Crystal; Space group; System; Theory; Remark; Surface energy [J m-2]
tetragonal CaYSe₂F; P4/nmm, tetragonal; (100) surface, 5.9-Å-thick slab; r2SCAN+D3(BJ)-ATM; doubtful: the cell's symmetry or starting geometry may have kept it from a lower structure; 1.03
tetragonal V-Mo-Au compound V₂MoAu; P4/mmm, tetragonal; (110) surface, 6.6-Å-thick slab; PBEsol; -; 2.28
AgCu5; Cmmm; (010) surface, 16.4 Å film; HSE06; doubtful: it includes the strain energy of another functional's geometry; 1.47
rhombohedral Y-Ni-Cu-Ga compound YNi₂CuGa₄; R3̄m, rhombohedral; (112̄0) surface, 8.1-Å-thick slab; PET-OMat-S (machine-learned potential); -; 1.10
monoclinic Pb₄SnS₃Se₂; Cm, monoclinic; (010) surface, 8.4-Å-thick slab; SevenNet-0 (machine-learned potential); -; 0.17
scheelite-type yttrium vanadate; -; (101) surface, 4.6-Å-thick slab; PBEsol; -; 0.72
SrSeO4; I41/a; (001) surface, 9.1 Å film; LDA; doubtful: it includes the strain energy of another functional's geometry; 0.68
hexagonal yttrium molybdenum antimonide Y₆MoSb₂; P6̄2m, hexagonal; (101̄0) surface, 7.0-Å-thick slab; LDA; doubtful: it includes the strain energy of another functional's geometry; 1.01
tetragonal Pb₅SSe₃Te; I4mm, tetragonal; (100) surface, 4.3-Å-thick slab; BLYP; doubtful: it includes the strain energy of another functional's geometry; 0.05
rhombohedral platinum telluride Pt₃Te₂; R32, rhombohedral; (101̄1) surface, 14.1-Å-thick slab; HSE06; doubtful: it includes the strain energy of another functional's geometry; 0.59
monoclinic MgSnGe₂O₆; C2/c, monoclinic; (001) surface, 8.0-Å-thick slab; HSE06; -; 0.89
monoclinic lithium tantalum oxide Li₂TaO₃; C2/m, monoclinic; (010) surface, 8.8-Å-thick slab; SevenNet-0 (machine-learned potential); -; 1.53
trigonal Co-Pd compound Co₅Pd; P3̄m1, trigonal; (101̄0) surface, 6.6-Å-thick slab; LDA; doubtful: it includes the strain energy of another functional's geometry; 2.91
orthorhombic Cd₃Hg₂SeTe₄; Imm2, orthorhombic; (100) surface, 9.1-Å-thick slab; HSE06; -; 0.18
trigonal Zr₆CN₂; P3̄1m, trigonal; (101̄0) surface, 4.9-Å-thick slab; PBEsol; -; 2.06
TaN; I41md; (110) surface, 9.2 Å film; HISS+SOC; doubtful: it includes the strain energy of another functional's geometry; 3.50
tetragonal Sc-Ru-In compound Sc₅Ru₄In; P4/mmm, tetragonal; (101) surface, 12.6-Å-thick slab; vdW-DF2; doubtful: it includes the strain energy of another functional's geometry; 1.72
W4Ni9; R-3m; (10-11) surface, 11.8 Å film; r2SCAN; -; 2.79
orthorhombic Ti-Mo-Pt compound Ti₃Mo₂Pt; Cmmm, orthorhombic; (010) surface, 6.6-Å-thick slab; EAM (force field); -; 1.74
BaNiSn2; R-3m; (11-20) surface, 4.3 Å film; r2SCAN+rVV10; -; 0.86
monoclinic strontium platinum germanide Sr₃Pt₄Ge₂; C2/m, monoclinic; (001) surface, 8.5-Å-thick slab; r2SCAN; -; 0.80
monoclinic La₆NO₅; C2/m, monoclinic; (010) surface, 10.9-Å-thick slab; PBEsol; -; 1.32
La2Ni2Au; Cmmm; (110) surface, 11.3 Å film; MACE-MPA-0 (machine-learned potential); -; 1.00
tetragonal strontium iridium gallium germanide SrIr₄Ga₂Ge₄; I4̄2m, tetragonal; (001) surface, 4.5-Å-thick slab; r2SCAN+SOC; doubtful: it includes the strain energy of another functional's geometry; 1.66